Simulation summary

When Cs2K2HgSb2 (R-3m) is calculated with r2SCAN meta-GGA, the hole mass (harmonic mean over directions) is 1.267 m_e, the shear modulus (Hill average) is 3.68 GPa, the Young's modulus (Hill average) is 9.98 GPa, the elastic constant C11 is 18.15 GPa and the elastic constant C12 is 6.55 GPa.

We ran r2SCAN+D3(BJ)-ATM on C7H6ClN3O4S2 (P1) (+0.5% biaxial strain in the (001) plane) (remark: doubtful) and found that its hole mass (harmonic mean over directions) is 6.142 m_e.

We ran rSCAN on ordered Sn₀.₁Ge₀.₃Si₀.₆ (R3m, rhombohedral) (remark: doubtful: the gap is so narrow that the bands may be inverted) and found that its hole mass (harmonic mean over directions) is 0.182 m_e.

We ran DFT-LDA on C₆H₂B₂Cl₂O₄ (P1̄, triclinic) (remark: doubtful) and found that its hole mass (harmonic mean over directions) is 1.669 m_e.

We ran rVV10 on C₆Cl₄O₂ (P2₁/c, monoclinic) ((001) biaxial strain, ε = +0.75%) (remark: doubtful) and found that its hole mass (harmonic mean over directions) is 2.318 m_e.

We ran optB88-vdW on Cd₂Mg₃S₃Se₂ (Imm2, orthorhombic) and found that its hole mass (harmonic mean over directions) is 0.504 m_e.

When CH₇N₇O₄ (Pc, monoclinic) is calculated with HISS (remark: doubtful), the hole mass (harmonic mean over directions) is 5.218 m_e.

We ran GFN1-xTB (tight binding) on Ge₂C₃ (C2/m, monoclinic) (with the lattice vectors of Si₂C₃) and found that its hole mass (harmonic mean over directions) is 0.353 m_e.